First-principles data

| formula | case | method | remark | core-level Ga 2p3/2 binding-energy shift (relative to the substrate's own line) [eV] | initial-state part of the Ga 2p3/2 shift (relative to the substrate's own line) [eV] | final-state (screening) part of the Ga 2p3/2 shift (relative to the substrate's own line) [eV] |
|---|---|---|---|---|---|---|
| pristine GaN(10-10) | surface Ga atom (bonded to 3 N, and to C of the adsorbate; 0.2 Å above the adsorbate-free surface's top heavy atom) beside reacted AlMe2Cl (split into CH3AlCl (on Ga and N) and CH3 (on Ga)), coverage 1.01 × 10¹⁴ cm⁻² | r2SCAN ΔSCF on r2SCAN+rVV10 geometries | its lab check passed, but had no case like this; other products may be lower | 0.03 | -0.10 | 0.13 |